First-principles data

Q: What does r2SCAN give for an In atom (with a share of the trapped electrons; neighbours O at 2.14, 2.14, 2.20 and 2.31 Å; nearest metal Ga at 2.78 Å; 1.9 Å from the defect) at an O vacancy (charge 0; the missing O was bonded to 1 In, 1 Ga and 1 Zn; nearest metals Ga at 1.5 Å, In at 1.9 Å, Zn at 2.2 Å, Ga at 3.3 Å and Ga at 3.4 Å) in amorphous InGaZnO4 of low density (4.75 g/cm³) (remark: a learned potential made the glass)?
A: The gain of s electrons in the atom's sphere (relative to the same atom without the defect) is 0.10.